an N dangling bond (backed by two Si) with added H near the interface of SiO2 on Si3N4 (model 2) (z = 1.2 Å into amorphous Si₃N₄, with z = 0 at interface 2) was studied in HISS (remark: one site in one model; one charge is only metastable; the glass itself may hold the carrier; a lower structure may be missing; the same calculation in HSE06 missed its lab check), where its (+2/0) charge transition level above the VBM of amorphous Si₃N₄ equals -0.26 eV.